First-principles data

With transition-state theory on HSE06-D3(BJ)//r²SCAN+rVV10, we obtain for the reaction O-H* + Ru(C6H6)(chd) → O-Ru(C6H6)(chd·H)* (Ru(C6H6)(chd) = (benzene)(1,3-cyclohexadiene)ruthenium) at a full inhibitor layer of (dimethylamino)trimethylsilane (bound by SiMe3(NMe2) + H* → SiC3H9* + C2H7N; 0.7 per nm²) on methylated amorphous SiO2 with 2.8 Si-CH3/nm² and 1.4 OH/nm² (model of SiOCH) (cell footprint 1.45 nm², gas pressure set to 10 Pa) (remark: not checked against measurements; one patch of a glass that a learned potential made; the product can fall back, so it assumes a further step that takes 1 s; the slab may have a lower form; with estimated vibrations) a log10 of the net rate per site in s⁻¹, ignoring competing reactions (150 °C) of -16.9, a log10 of the net rate per site in s⁻¹, ignoring competing reactions (250 °C) of -16.4 and a log10 of the net rate per site in s⁻¹, ignoring competing reactions (350 °C) of -16.3.
With transition-state theory on ωB97M-V//r²SCAN+rVV10, we obtain for the reaction Mo(CO)6 → Mo(CO)5* + CO at a full inhibitor layer of butyltrihydroxysilane (bound by Si(nBu)(OH)3 + NH2* → SiC4H11O3* + NH3; 3.4 per nm²) on amorphous Si3N4 with 4.3×10¹⁴ cm⁻² NH2 and 4.3×10¹⁴ cm⁻² NH (cell footprint 1.16 nm², gas pressure set to 10 Pa) (remark: not checked against measurements; from a constrained structure, not a true saddle; its edge-sharing tetrahedra may be unusually reactive; one patch of a glass that a learned potential made; the final products' energy is unknown; the slab has a lower form; with estimated vibrations) a log10 of the net rate per site in s⁻¹, ignoring competing reactions (150 °C) of -44.0, a log10 of the net rate per site in s⁻¹, ignoring competing reactions (250 °C) of -35.6 and a log10 of the net rate per site in s⁻¹, ignoring competing reactions (350 °C) of -30.0.
Calculations on the reaction C6H18NSi2* + H2O → SiMe3(NHSiMe3) + OH* at a full inhibitor layer of hexamethyldisilazane (bound by SiMe3(NHSiMe3) → Si2C6H18N* + ½ H2; 2.0 per nm²) on pristine W(110) (cell footprint 1.48 nm², gas pressure set to 10 Pa) with transition-state theory on r²SCAN+rVV10 (remark: this method missed its lab check on layers' densities and losses; a higher saddle may lie on the way; includes a rearrangement of the surface; some of the layer's molecules broke further as it was packed; the loss may only thin the layer) yield a log10 of the net rate per site in s⁻¹, ignoring competing reactions (150 °C) of -0.9, a log10 of the net rate per site in s⁻¹, ignoring competing reactions (250 °C) of -0.2, a log10 of the net rate per site in s⁻¹, ignoring competing reactions (350 °C) of 0.4 and a log10 of the net rate per site in s⁻¹, ignoring competing reactions (450 °C) of 0.8.